## RbNaO (space group P4/nmm)
r2SCAN results
enthalpy of formation: -1.21 eV per atom

## AgCuSc2O4 (space group P-6m2)
r2SCAN results
NLO coefficient d_powder: 0.51 pm/V
largest nonlinear optical coefficient d with fundamental and second harmonic polarised in the same direction: 0.73 pm/V
Miller δ: 0.006 pm/V

## NiSiSe₃ (space group C2/m), 600 K
r2SCAN+rVV10 results
third-order force as a percentage of the second-order force for classical thermal displacements: 23
% of heat-carrying phonon scattering from 4ph processes: 21
wave-like tunneling share of κL in percent: 3

## ZnInPS (space group R3m)
r2SCAN results
zinc phonon band centre: 130 1/cm
indium phonon band centre: 128 1/cm
phosphorus phonon band centre: 314 1/cm
sulfur phonon band centre: 237 1/cm